Computed values

| compound | symmetry | case | functional | remark | result | experiment |
|---|---|---|---|---|---|---|
| Pt3Zn2 | - | (0001) film, about 11 Å thick ({111} on the underlying cubic axes), with Rh for the outermost Pt | sX-LDA | doubtful | work function 5.32 eV | - |
| Ta2Pd | Fmmm | (100) surface, 12.7 Å film | DFT-PBEsol | - | work function 4.09 eV | - |
| Mg4PdAl | I422 | (100) surface, 10.1 Å film | hybrid DFT (HSE06) | - | work function 3.57 eV | - |
| CaIrO3-type MgSiO3 | - | - | DFT (r2SCAN) | - | formation energy -2.82 eV/atom | MgSiO3 (enstatite, Pbca): formation enthalpy -1548.9 kJ/mol, or -3.2107 eV/atom (298 K) |
| In3Sc2N5 | #160 | neutral Va_In (site 1 of 3), pure-element reservoirs, 30-atom supercell | DFT (LDA) | doubtful: it includes the strain energy of another functional's geometry | formation energy 6.77 eV | - |
| (110)-oriented CaSiN2 surface | #122 | 3.7 Å slab | DFT (LDA) | doubtful: it includes the strain energy of another functional's geometry | surface energy 1.89 J/m2 | - |
| CoTaSi | #216 | tantalum-site vanadium, 1 of 8 replaced | TM | - | calculated widest gap near the Fermi level 1.110 eV; calculated gap between filled and empty levels 1.110 eV | - |
| SrBaGe2 | #26 | - | vdW-DF2 | - | density of states within about 0.4 eV of the Fermi level 0.454 states/eV per atom | - |